Formula; System; Functional; Remark; Photon energy of the 5th of 5 absorption maxima at the oxygen K edge [eV]
amorphous GaZnO_x (Ga/Zn = 2/1); O atom (neighbours Ga at 1.87 Å (which has 5 O), Zn at 1.89 Å (4 O), Zn at 1.91 Å (4 O)), pristine, quenched model 5, 1 eV broadening, energies calibrated against the measured ZnO peak; r2SCAN with a full core hole; "such values missed their lab check; a learned potential made the glass"; 547.1
amorphous InZnO_x (In/Zn = 5/1); O atom (neighbours In at 2.10 Å (which has 6 O), In at 2.19 Å (6 O), In at 2.29 Å (6 O), In at 2.39 Å (6 O)), pristine, quenched model 6, 1 eV broadening, energies calibrated against the measured ZnO peak; LAK with a full core hole on r2SCAN geometries; "such values missed their lab check; a learned potential made the glass"; 544.1
amorphous Ga-Zn oxide (Ga:Zn = 5:1); O atom (neighbours Ga at 1.86 Å (which has 4 O), Ga at 1.90 Å (5 O), Ga at 1.99 Å (5 O)), defect-free, quenched sample 5, 1 eV broadening, energy scale calibrated to ZnO's measured peak; r2SCAN with a full core hole; "such values missed their lab check; a learned potential made the glass"; 546.0